A neutral Li-on-Ge antisite defect (Li_Ge) in LiLuPdGe (F-43m) (32-atom simulation cell) was studied in DFT-PBEsol, where its calculated largest gap near E_F equals 0.366 eV and its calculated gap between the highest occupied and lowest unoccupied levels equals 0.000 eV.